* Ni3Au2Cd3 (Pmmm), +1.6% biaxial strain in the (001) plane: DFT-PBEsol computed Eg 0.00 eV
* Ge3SiO8 (#10), +2.4% (010) biaxial strain: HSE06@PBE computed Eg 3.73 eV
* AuAg3 (#65): DFT-PBEsol computed Eg 0.00 eV
* WVO4 (Pmma), no spin: DFT-PBE computed Eg 0.00 eV
* PbGe7 (#25), applied [100]–[010] shear of +4.5%: DFT-PBEsol computed Eg 0.00 eV
* NbS2Cl2, atomically thin sheet: HSE06@PBE computed Eg 2.64 eV
* Ge2SeTe (P4/mmm): DFT-r2SCAN computed Eg 0.00 eV
* BiSbTe3, atomically thin sheet, biaxial in-plane strain ε = -1.5%: PBE+D3(BJ) computed Eg 0.94 eV
* AlN (aluminum nitride), +2.4% (0001) biaxial strain: DFT-PBEsol computed Eg 3.61 eV [measured: unstrained AlN (wurtzite, P63mc): band gap = 6.02 eV (298 K)]
* LiPt2S3 (#166): DFT-PBE computed Eg 0.83 eV
* GaAl4Sb5 (#160): DFT (LDA) computed Eg 0.73 eV [measured: Al0.8Ga0.2Sb (alloy, F-43m): band gap = 1.49 eV (300 K, cast ingot, p-type 8.6e17 to 2.8e18 cm-3, optical)]
* MgCdTe2 (P-4m2), on the lattice of MgMnTe2: DFT-PBEsol computed Eg 1.63 eV